First-principles data

r2SCAN+U predicts that InVMo2O8 (space group P-3m1) has a m* of holes parallel to the (001) plane of 4.7 m₀.

r2SCAN+rVV10 gives C12H19BO4 (space group P-1) a hole effective mass along the a axis of 2.0 m₀ and a hole effective mass at 7° from the c axis of 26 m₀.